DFT results

Q: What does DFT-r2SCAN give for Ti4PdPt3Sn2Si2 in Cmm2?
A: The density is 8.919 g/cm³, the mean distance to the nearest neighbour is 2.584 Å, the lattice constant a is 8.495 Å, the lattice constant b is 8.519 Å, the lattice constant c is 6.055 Å and the mean distance from Sn to its 4 nearest neighbours is 2.677 Å.

Q: What does RPBE give for the (10-10) surface of wurtzite CdSe in P63mc (11.2 Å film) (remark: doubtful: it includes the strain energy of another functional's geometry)?
A: The surface energy is 0.2 J/m².

Task: estimate the GLLB-SC result for a 2D slab of Pt3HfS3Se5.
Answer: calculated band gap 1.0 eV

Task: estimate the PW91 result for a (010)-oriented surface of FeCo in Cmmm, No. 65 (10.0 Å thick).
Answer: density of states within about 0.2 eV of the Fermi level 0.980 states/eV per atom, spin polarisation near the Fermi level -68.68 % and largest spin moment on one atom 2.704 μB

Task: estimate the DFT-PBE result for AlInS3 in R3c, No. 161.
Answer: calculated widest gap near the Fermi level 1.388 eV and calculated gap between filled and empty levels 1.388 eV

Q: What does DFT (LDA) give for the (11-20) surface of Hg2STe in R3m (8.8 Å film) (remark: doubtful: it includes the strain energy of another functional's geometry)?
A: The surface energy is 0.2 J/m².

Task: estimate the SevenNet-l3i5 (machine-learned potential) result for MgZn3O4 in Pm-3m.
Answer: highest zone-centre vibration of the computed cell 438.7 cm⁻¹ and energy of mixing from MgO and ZnO in the Fm-3m structure -1.254 meV/atom

Q: What does DFT-r2SCAN give for a calcium-on-yttrium substitution in Ru2YSi2 in I4/mmm, No. 139 (site fraction 1/5)?
A: The lattice constant a is 4.172 Å, the lattice constant c is 9.544 Å, the mean distance from the doped site to its 18 nearest neighbours is 3.231 Å and the change in volume per atom is 0.379 %.

Task: estimate the DFT-PBE result for the (110) surface of Fe3Al in Fm-3m (6.1 Å film).
Answer: density of states within about 0.2 eV of the Fermi level 0.942 states/eV per atom, spin polarisation near the Fermi level -50.77 % and largest spin moment on one atom 2.446 μB

Q: What does DFT-PBE give for Sn substituting for Sb in TaSbO5 in Pm (1 in 4) (remark: doubtful)?
A: The substitution energy is 0.6 eV.

Q: What does DFT-PBE give for ordered In0.8Al0.2P0.8Sb0.2 in Cm, No. 8?
A: The bulk modulus is 55 GPa.

Task: estimate the DFT-r2SCAN result for the (001) surface of ε-FeSi in P213 (11.1 Å film) (remark: doubtful).
Answer: surface energy 2.7 J/m²